{"compound": "Zn3Cd3SeTe5", "space_group": "P3m1", "system": "at 0.5 GPa", "method": "HSE", "theoretical smallest valence-to-conduction band gap at the same k-point [eV]": 1.192}
{"compound": "TlTaF6", "space_group": "Fm-3m", "method": "LDA", "formation energy per atom [eV atom⁻¹]": -3.07}
{"compound": "Sr3AsIBr2", "space_group": "P4/mmm", "method": "HSEsol", "theoretical bandgap energy [eV]": 1.88}
{"compound": "BSbO4", "space_group": "F-43m", "method": "MACE-MPA-0 (machine-learned potential)", "formation energy per atom [eV atom⁻¹]": -1.54}
{"compound": "ScIr2NiB", "space_group": "P4/mmm", "method": "GGA-PBEsol", "remark": "without LO-TO splitting", "highest phonon wavenumber at q = 0 (without LO–TO splitting) [cm-1]": 660}
{"compound": "L21 InAu2Ti", "method": "r²SCAN", "theoretical bandgap energy [eV]": 0.00}
{"compound": "Al3Ni2Co", "space_group": "P-3m1", "method": "r²SCAN", "formation energy per atom [eV atom⁻¹]": -0.60}
{"compound": "Zr3HfCN3", "space_group": "Pm-3m", "method": "r2SCAN-L", "N(E) within ~0.2 eV of EF [states/eV per atom]": 0.292}
{"compound": "MoCr2Nb2Ta", "space_group": "Cmmm", "system": "-2.4% biaxial strain in the (010) plane", "method": "r²SCAN", "remark": "without LO-TO splitting", "highest phonon wavenumber at q = 0 (without LO–TO splitting) [cm-1]": 285}
{"compound": "Al3Ni2Mn", "space_group": "P4/mmm", "method": "r²SCAN", "remark": "doubtful", "formation energy per atom [eV atom⁻¹]": -0.56}
{"compound": "YCuZn4", "space_group": "R3m", "method": "GGA-PBEsol", "lowest optical phonon frequency at Γ (imaginary shown as negative) [cm-1]": 74.30}
{"compound": "VHfSi2O7", "space_group": "C2", "method": "TM", "maximum atom-resolved spin moment [μB]": 2.588}
{"compound": "Zn3S2Se", "space_group": "Cmc21", "method": "r2SCAN0", "theoretical bandgap energy [eV]": 4.17}
{"compound": "Al2InP2Sb", "space_group": "Imm2", "method": "PET-OMat-S+D3(BJ) (machine-learned potential)", "Debye temperature (elastic) [K]": 316.6}
{"compound": "Heusler TiNi2Ga", "space_group": "Fm-3m", "method": "HSE", "theoretical bandgap energy [eV]": 0.00}
{"compound": "AlAuPt2", "space_group": "P4/mmm", "method": "HSE", "remark": "without LO-TO splitting", "highest phonon wavenumber at q = 0 (without LO–TO splitting) [cm-1]": 198}